Calculated properties

formula & space group & theory & result \\
\hline
Nb2WCo5Ni4 & Pmm2 & r2SCAN & density of states within about 0.4 eV of the Fermi level 0.512 states/eV per atom; spin polarisation near the Fermi level -16.23 % \\
Ir3Co5 & Pmm2 & PBEsol & volume 11.8 Å³ per atom \\
CS2 & #60 & rVV10 & volume 25.3 Å³ per atom \\
GaSeS & #1 & rMGGAC & electron effective mass 0.49 electron masses \\